DFT results

zinc-blende BP [F-43m], interstitial N, charge -1 by HSE06 (remark: from a small supercell, whose images affect the defect strongly) -> shortest N–B interatomic distance 1.40 Å, shortest N–P interatomic distance 1.55 Å, separation of nitrogen from its 2nd nearest neighbouring phosphorus atom 2.19 Å, separation of nitrogen from its 2nd nearest neighbouring boron atom 2.39 Å